Simulation summary

LaAu [Cmcm] | PET-OMat-S (machine-learned potential) | average volume per atom: 27.9 Å³/atom
Sm4V4Pd8C [P4/mmm] | DFT-PBE | average volume per atom: 18.1 Å³/atom
Sn6CSi3 [Cm] | LAK | density of electronic states g(E) within roughly 0.2 eV on either side of the Fermi level: 0.128 states/eV per atom
SnCO4 [Cc] | HSE06@PBE | calculated band gap Eg: 4.12 eV